* 3C-SiC in F-43m, Mo_Si defect, 3C polytype, charge +1, spin 1/2, about D2d symmetry, nucleus: C with 4 Si at 1.88 to 1.89 Å, 3.63 Å from the atom with the most spin, mean of 4 alike: r2SCAN on HSE06 geometries Voronoi spin population of the atom -0.001 electrons
* monoclinic HfO2, (F_O + La_Hf) complex, charge +1, spin 1/2, on the O site with 3 Hf at a mean 2.08 Å, about C1 symmetry, nucleus: Hf with 7 O at 2.02 to 2.28 Å, 3.92 Å from the atom with the most spin: PBEsol on HSE06 geometries Voronoi spin population of the atom 0.006 electrons
* HfZrO4 in Pc, (Mg_Hf + N_O) complex, polar orthorhombic phase, Hf and Zr in alternate (001) planes, charge +2, spin 1/2, on the O site with 2 Hf and 1 Zr at a mean 2.11 Å, about C1 symmetry, nucleus: Hf with 6 O at 2.06 to 2.24 Å and 1 N at 2.31 Å, 2.31 Å from the atom with the most spin: r2SCAN on HSE06 geometries Voronoi spin population of the atom 0.004 electrons
* c-Si, (Sb_Si + Te_Si) complex, charge 0, spin 1/2, about C3v symmetry, nucleus: Te with 3 Si at 2.56 to 2.57 Å and 1 Sb at 3.25 Å, part of the defect, 2.56 Å from the atom with the most spin: DD-PBE0 on HSE06 geometries (remark: the cell is far too small for this state) Voronoi spin population of the atom 0.028 electrons